DFT results

r²SCAN run on ordered Ba0.5Ca0.5Pd2Zn2 [#65] finished: mean density of states in a window of roughly ±0.4 eV centred on EF = 0.354 states/eV per atom, VRH shear modulus G = 19.54 GPa, Hill Young's modulus EH = 54.04 GPa, highest zone-center phonon frequency of the computed cell = 198.9 1/cm, enthalpy of mixing ΔH_mix from the I4/mmm end members CaPd2Zn2 and BaPd2Zn2 = 15.56 meV/atom, isotropic Poisson ratio (VRH) = 0.383
PET-OMAD-S (machine-learned potential) run on K2PtP2 [Cmcm] finished: cell volume per atom = 25.9 A^3/atom
HSE06 run on CdAg2Se4 [#88], at p = 8 GPa finished: cell volume per atom = 20.6 A^3/atom
rVV10 run on AgNi3Co2 [#123] finished: net magnetization = 0.86 μB per atom